First-principles data

ordered Sn0.2Si0.8C (R3m)
functional: DFT (PBEsol)
reciprocal of the direction-averaged inverse hole effective mass: 0.595 m_0

Cu2Al3 (Immm), [100] axis strained uniaxially by +1.6%
functional: PBE+D3(BJ)
density of states N(E) averaged over approximately E_F ± 0.2 eV: 0.349 states/eV per atom

Mo3VS4Se4 (P3m1), under biaxial strain of +1% in the (0001) plane
functional: DFT-LDA
density of states N(E) averaged over approximately E_F ± 0.4 eV: 0.206 states/eV per atom
near-E_F spin polarization: -6.58 %
largest on-site spin moment: 0.343 Bohr magnetons

LiBe2SiGe (P4/nmm)
functional: PET-OMAD-S (machine-learned potential)
stiffness matrix element C44: 37.36 GPa

VTa2NbC4 (Pmm2), [100] axis strained uniaxially by -2.25%
functional: DFT (PBEsol)
volume per atom: 10.4 Å^3/atom

WMo3S7Se (P3m1)
functional: GFN1-xTB (tight binding)
remark: doubtful: it relaxed to a cell whose proportions differ from the given one's by over 8%
computed band-gap energy: 0.42 eV

SiGe (R-3m)
functional: PBE0@PBE
computed band-gap energy: 1.54 eV
experimental value: Si0.5Ge0.5 (alloy, amorphous): optical gap 1.45 eV (film, hydrogenated a-Si,Ge:H, about 50 at.% Ge, glow discharge, Tauc plot)

Sn2HfTiO6 (Amm2)
functional: SevenNet-l3i5 (machine-learned potential)
volume per atom: 14.0 Å^3/atom